DFT results

surface-hydroxylated m-HfO2(-111) (2.3 OH_t and 2.3 OH_br per nm²), surface Hf atom (bonded to 6 O, and to O of the adsorbate; 1.8 Å below the adsorbate-free surface's top heavy atom; one of 2 alike) beside the adsorbed product of the step OH* + CF3COOH → O2CCF3* + H2O, surface coverage 0.76 nm⁻² by PBEsol ΔSCF on r²SCAN+rVV10 geometries (remark: its lab check passed, but had no case like this; its calibration, in a metal, may not carry over; the product may have lower forms; less sure for a transition metal in a compound) => BE(Hf 4f7/2) relative to E_vac of the surface prior to adsorption (single-line experimental calibration) 21.09 eV